Formula; Space group; Method; Highest long-lived on-site d-electron moment in the paramagnetic (PM) phase [Bohr magnetons]; Maximum short-time (τ = 0) d-shell moment [Bohr magnetons]
cubic titanium osmium telluride (TiOsTe); F-43m; PBEsol+DMFT; 0.004; 1.536